{"formula": "monoclinic ZrO2", "sg": "P2_1/c, No. 14", "case": "chlorine at the oxygen position complexed with calcium at the zirconium position, charge -2, spin 1/2, on the O site with 3 Zr at a mean 2.09 Å, about C1 symmetry, nucleus: Zr with 7 O at 2.06 to 2.29 Å, 5.56 Å from the atom with the most spin", "xc": "HSE", "spin density integrated over the atom's Voronoi cell [electrons]": 0.005, "s contribution to the site's PAW-sphere spin magnetisation [electrons]": 0.001, "Nd↑ − Nd↓ in the atom's PAW sphere [electrons]": 0.004}
{"formula": "hydrolytic Si–Si scission of SiF3-Si(SiH3)2GeH3, a cluster model for SiGe, in water", "case": "model with 3 extra explicit waters, reacting associatively in pure water", "xc": "LC-ωPBE-D3(BJ)/SMD//B3LYP-D4", "remark": "this method missed its lab check", "Gibbs free energy of association of the separated reactants into the reactant complex at 25 °C [kJ/mol]": 25.6, "G_rel of the Si–O bond-forming, H-transfer transition state TS1 (25 °C, zero at separated reactants) [kJ/mol]": 54.2, "free energy ΔG of the reaction intermediate referenced to infinitely separated reactants (adduct, 25 °C) [kJ/mol]": 5.3, "ΔG‡ of TS2 for Si–Si scission with 2 H transfers at 25 °C, measured from the separated reactants [kJ/mol]": 91.8, "product-complex free energy at 25 °C, referenced to the free reactants [kJ/mol]": -70.0}
{"formula": "perovskite-type CaTiO3 co-doped on the Ti sublattice with 1 Zn and 2 Nb per 8 formula units", "case": "0 K clamped monodomain response, lowest-energy atomic arrangement found, zero-stress geometry in P1, axes apc ≤ bpc ≤ cpc", "xc": "LDA", "remark": "the same calculation in r2SCAN+rVV10 missed its lab check; the cell is polar, so this may be a frozen ferroelectric's response; r2SCAN+rVV10 overestimates undoped CaTiO3's permittivity", "smallest eigenvalue of the static dielectric tensor": 75.7, "intermediate principal value of the static permittivity tensor": 138, "largest eigenvalue of the static dielectric tensor": 197}
{"formula": "vitreous LaAlO3", "case": "reaction Al-O + H2O → Al-OH + H-O of one molecule with one Al-O bond, at one 1.71 Å bond between the attacked Al (bonded to 4 O) and the leaving O (bonded to 1 Al and 2 La, at 128° and 130° to the bond), selected for its low transition state", "xc": "rev-vdW-DF2 on r2SCAN+rVV10 geometries", "remark": "barely checked against measurements; a learned potential made the glass; other bonds change too; probably about 0.2 eV too low, to judge by coupled cluster on molecules; the search is unsure in glasses with a metal; the attacked bond doesn't fully break; includes a lasting rearrangement of the glass", "energy of the activated complex relative to the free gas and the bare glass [eV]": 0.23}
{"formula": "Si-N bond breaking in silicon nitride (modeled by the cluster Si(NHSiH3)(OH)2-NHSiH3) by an aqueous etchant of HF plus HCl", "case": "associative mechanism, 3 additional explicit waters, preformed etchant complex at 1 mol/L", "xc": "PBE0-D3(BJ)/SMD//B3LYP-D4", "remark": "this method missed its lab check; the change with temperature is unreliable; ωB97M-V's Si-N barriers are far below those from measured etch rates", "log10 of the Eyring rate constant per bond (s⁻¹) at 80 °C and 1 M preassociated etchant": 7.0}
{"formula": "rutile TiO2", "case": "yttrium at the titanium position, N↑ − N↓ equivalent to 1 μB at q = 0 and 0 μB at q = -1", "xc": "HISS", "remark": "depends on the cell's size; the host also self-traps holes; from an extrapolated curve; such barriers missed their lab check, and real ones can be far lower", "classical thermal barrier for hole capture from the 1D configuration-coordinate model, starting charge state -1 [eV]": 0.09, "Marcus barrier for hole capture in charge state -1 [eV]": 0.09}
{"formula": "isolated Mn adatom at the B-type step (triangular microfacet) on Pt(111)", "xc": "transition-state theory on RPBE with PBEsol's prefactor", "remark": "the same calculation in r2SCAN+rVV10 missed its lab check on barriers", "terrace site-to-site jump frequency per path at 25 °C [s⁻¹]": 5e+09, "terrace site-to-site jump frequency per path at 100 °C [s⁻¹]": 1.8e+10, "terrace site-to-site jump frequency per path at 250 °C [s⁻¹]": 7.3e+10}
{"formula": "hexagonal La2O3", "case": "cobalt at the lanthanum position, N↑ − N↓ equivalent to 2 μB at q = -2 and 1 μB at q = -3", "xc": "HSE06 + one-dimensional multiphonon theory", "remark": "it has rearranged away from the named sites; a lower electronic state was found; a real capture probably passes through an excited state; other routes probably dominate; such values missed their lab check badly, and real capture can be far faster", "direct multiphonon-emission cross section for conduction-band electron capture at room temperature, q = -2 [cm²]": 2.4e-21, "direct multiphonon-emission cross section for conduction-band electron capture at 150 K, q = -2 [cm²]": 2.8e-23, "direct multiphonon-emission cross section for conduction-band electron capture at 450 K, q = -2 [cm²]": 1.7e-20, "electron capture coefficient Cn at room temperature by direct multiphonon capture, initial charge state -2 [cm³/s]": 2.8e-14, "activation energy of the electron capture cross-section near 300 K, charge state -2 [eV]": 0.14}
{"formula": "hydroxylated (101) face of α-cristobalite (SiO2) bearing 4.9 Q³ silanols per nm²", "case": "etch step (*CH2)SiF(CH3)2 + H2O(g) → *CH3 + SiF(CH3)2(OH)(g) (H2O breaking the last Si-C back bond), 1.63 nm² surface cell", "xc": "rev-vdW-DF2//r2SCAN+rVV10", "remark": "not checked against measurements", "E_ads = E(surface + reactant) − E(surface) − E(reactant) [eV]": -0.58, "reaction energy from separated reactants to separated products [eV]": -0.57, "net energy change from separated reactants to separated products at the best site located [eV]": -0.63, "relative energy of the adsorbed product state (separated reactants = 0) [eV]": -1.19, "desorption energy of the gas-phase product [eV]": 0.62}
{"formula": "Zr-O bond breaking by F⁻(aq) in ZrO2 modeled as a Zr(OH)3-OZr(OH)3 cluster", "case": "no further explicit waters, etchant at 1 mol/L, an alternative to the lowest path found, a path on which the metal first binds the new group", "xc": "ωB97M-V/C-PCM//B3LYP-D4", "remark": "this method missed its lab check; the metal has fewer neighbors than in many solids, so may react far more easily than its film; the metal may hold too few waters; with so few waters the barrier may be far off; ωB97M-V's barriers on metals are below measured ones; forms with a further bridge, which can be much lower, were left out", "Gibbs free energy barrier at 25 °C (largest rise from the reactants or any preceding minimum) [kJ/mol]": 122.8}
{"formula": "amorphous InGaZnO4 with a surface OH density of 6.9 nm⁻²", "case": "surface O atom (bonded to H and In, and to Hf of the adsorbate; 0.2 Å above the adsorbate-free surface's top heavy atom) beside the adsorbed product of the step O-HfCl3* + H2O → O-HfCl2(OH)* + HCl (earlier: HfCl4 binds at O-H and loses Cl as HCl), areal coverage of 0.86 per square nanometer", "xc": "r2SCAN ΔSCF on r2SCAN+rVV10 geometries", "remark": "its lab check passed, but had no case like this; one small patch, and a learned potential made the glass; the surface is metastable, as it has a lower form; the product may have lower forms", "O 1s binding energy (referenced to the vacuum level of the adsorbate-free surface, calibrated to one measured line) [eV]": 536.49, "oxygen 1s core-electron binding energy shift (ΔCEBE) from the same level in the substrate [eV]": 1.95, "initial-state part of BE(O 1s) − BE(substrate O 1s) [eV]": 0.67, "final-state relaxation term in BE(O 1s) − BE(substrate O 1s) [eV]": 1.28}
{"formula": "reaction Al(N(CH3)2)2(dmap)* → Al(N(CH3)2)2* + dmap* on Al-terminated Ni2Al3(10-11)", "case": "dmap: 1-dimethylamino-2-propoxide", "xc": "rev-vdW-DF2", "remark": "the barrier may be too low, as DFT didn't follow the whole path", "length of the breaking Al-O bond in the transition state [angstrom]": 3.19, "magnitude of the imaginary vibrational wavenumber at the saddle point, slab kept rigid [cm⁻¹]": 41, "net Bader charge of the adsorbate at the transition state [e]": -1.66, "ZPE correction to Ea,fwd [eV]": -0.02}
{"formula": "SiHF(a) → SiH(a) + F(a) on CoSi2(110)-Co/Si", "xc": "rev-vdW-DF2", "remark": "not checked against measurements", "energy of reaction with all species adsorbed separately [eV]": -0.22}
{"formula": "bare Mo(110) surface", "case": "C atom (bonded to H, 2 C and Ru, and to Mo of the surface; C-C 1.44 to 1.49 Å, C-Ru 2.18 Å, C-surface Mo 2.46 Å) of intact adsorbed (benzene)(1,3-cyclohexadiene)ruthenium, areal coverage of 0.89 per square nanometer", "xc": "RPBE ΔSCF on r2SCAN+rVV10 geometries", "remark": "not checked against measurements; partly dissociated, with a bond stretched by over 18%", "core-level C 1s binding-energy shift (relative to C bonded to H, 2 C and Ru in gaseous Ru(C6H6)(chd), 1.42, 1.43 and 2.13 Å from its heavy neighbours, after adding the adsorbate-free surface's work function) [eV]": -0.57}
{"formula": "second transition state in the aqueous cleavage of the Si-Br bond of Si(SiH3)3-Br (a cluster model of silicon after a halogen's etch) by water", "case": "6 further explicit waters, in pure water, associative path; at this point: Si-Br breaks and H transfer", "xc": "ωB97M-V/SMD//B3LYP-D4", "Wiberg bond index of the Si–Br bond to the leaving group": 0.21, "IAO-derived charge of the silicon center [e]": 0.37, "leaving Br atom charge (IAO) [e]": -0.72}
{"formula": "Co", "sg": "P6_3/mmc, No. 194", "case": "S_i diffusion, FM, rate-limiting transition state for 2D diffusion within the (001) plane, S with 6 Co nearest neighbours, host Co displaced from ideal sites", "xc": "RPBE", "minimum S-Co distance [angstrom]": 1.95, "distance from S to the nearest ideal Co lattice site (vacant) [angstrom]": 1.03, "sulfur hopping distance [angstrom]": 1.69}